Computed values

Task: estimate the DFT-PBEsol result for Ca2Cd3Se4Te (Cm) (+2.25% uniaxial strain along [100], other dimensions held).
Answer: energy difference ΔE with respect to the unstrained lattice 3.614 meV per atom and uniaxial stress (+ tensile, − compressive) 2.010 GPa